| formula | symmetry | theory | out-of-plane (c-axis) ρλ product [10⁻¹⁶ Ω m²] |
|---|---|---|---|
| rhombohedral TiCuRu2 | R3m | PBEsol | 12.23 |